r2SCAN+D3(BJ) predicts that TiZrAs2 (No. 186) has a heat of formation of -1.23 eV per atom.

MACE-MPA-0 (machine-learned potential) gives Rb3ClI2 (P-3m1) a heat of formation of -1.76 eV per atom.

r2SCAN+rVV10 predicts that RbNiSbF6 (P3) (remark: doubtful: it relaxed to a cell whose proportions differ from the given one's by over 8%) has a heat of formation of -2.51 eV per atom.

MACE-MPA-0+D3(BJ) (machine-learned potential) gives Bi2Cu2O2SSe (No. 99) a heat of formation of -0.83 eV per atom.

r2SCAN+SOC predicts that Pb4CaSe3S2 (No. 8) (remark: doubtful: it includes the strain energy of another functional's geometry) has a heat of formation of -0.92 eV per atom.

DFT-r2SCAN predicts that RbNaS (No. 131) has a heat of formation of -1.11 eV per atom.

PET-OMAD-S (machine-learned potential) predicts that Pb3Pt4Ti4Si (No. 38) has a heat of formation of -0.62 eV per atom.

MACE-MPA-0 (machine-learned potential) predicts that Cd3MgO4 (No. 47) has a heat of formation of -1.52 eV per atom.